Calculated properties

WC predicts that ordered CdHf₀.₅Zr₀.₅O₃ in R3, no. 146 (remark: doubtful: it includes the strain energy of another functional's geometry) has a mixing energy relative to CdZrO₃ and CdHfO₃ in the R32 structure of 0.007 meV per atom.